Calculated properties

BaN4 [P-1] was studied in r2SCAN, where its elastic constant (C45) equals -1.8 GPa, its elastic constant (C46) equals -0.8 GPa and its elastic constant (C56) equals -0.7 GPa.
orthorhombic ZnSc2As [Amm2] was studied in r2SCAN, where its elastic constant (C11) equals 173 GPa, its elastic constant (C12) equals 76.2 GPa, its elastic constant (C13) equals 35.1 GPa, its elastic constant (C22) equals 135 GPa, its elastic constant (C23) equals 53.3 GPa and its elastic constant (C33) equals 192 GPa.
Within r2SCAN+rVV10, orthorhombic Na2HPO3·5H2O [Pmn21] is found to have an elastic constant (C44) of 17.9 GPa, an elastic constant (C55) of 7.9 GPa and an elastic constant (C66) of 9.2 GPa.
Within r2SCAN+rVV10, tetragonal MnBa2S4 [I4/mmm] is found to have an elastic constant (C11) of 93.3 GPa, an elastic constant (C12) of 32.6 GPa, an elastic constant (C13) of 34.5 GPa, an elastic constant (C33) of 109 GPa, an elastic constant (C44) of 18.8 GPa and an elastic constant (C66) of 25.9 GPa.